We ran r2SCAN meta-GGA on an In atom (bonded to 5 O; 3.30 Å from the defect) at interstitial H (charge -1; as H on metal; nearest metals In at 1.8 Å, In at 2.8 Å, Ga at 3.0 Å, Zn at 3.2 Å and In at 3.3 Å) in underdense amorphous InGaZnO4 of density 5.24 g/cm³ (remark: not checked against measurements; a learned potential made the glass; usually not the lowest form at this charge; includes a lasting rearrangement of the glass; without the cell's charged background, about 0.2 eV higher per unit of positive charge; with the core hole its sign may differ) and found that its initial-state In 1s core-level binding energy shift relative to the In average in the defect-free film is -0.15 eV and its initial-state In 1s core-level binding energy shift relative to the same atom in the defect-free structure is 0.06 eV.